Simulation summary

HSE06+D3(BJ) gives HfVSn2S8 (P3m1) (spins ferromagnetic) a mean atomic volume of 20.5 Å^3/atom.

PBEsol gives Mn2SnAl (P4/mmm) a mean atomic volume of 14.4 Å^3/atom.

PBEsol gives LiMnZrS4 (Imma) a mean atomic volume of 19.1 Å^3/atom.

r2SCAN predicts that CaAu2Sn7 (I4/mmm) has a mean atomic volume of 26.2 Å^3/atom.

r2SCAN predicts that MnCo2Al (Pm-3m) has a mean atomic volume of 11.5 Å^3/atom.

r2SCAN predicts that Co3 Ni4 Ru1 Si4 (Cc, No. 9) has a mean atomic volume of 10.9 Å^3/atom.

PBEsol gives Cu1 Ni2 Sc3 (P$\bar{3}$m1, No. 164) (-2.4% biaxial strain in the (0001) plane) a mean atomic volume of 15.2 Å^3/atom.

r2SCAN gives N2 Sc3 Y1 (P6$_{3}$/mmc, No. 194) (at 8 GPa) a mean atomic volume of 15.7 Å^3/atom.

r2SCAN gives F4 Ir1 (Fdd2, No. 43) a mean atomic volume of 12.8 Å^3/atom.

GAM gives Ni7Au2 (P-31m) a mean atomic volume of 13.0 Å^3/atom.

PBEsol gives V4Ru3Co (P4/mmm) a mean atomic volume of 12.7 Å^3/atom.

PBEsol predicts that As1 Mg1 Ni5 (P4/mmm, No. 123) has a mean atomic volume of 12.2 Å^3/atom.